Calculated properties

- C14 TaCo₂: r2SCAN + spin-orbit coupling MAE per unit volume -3.10 MJ/m³, anisotropy energy E_ani -0.37 meV per magnetic atom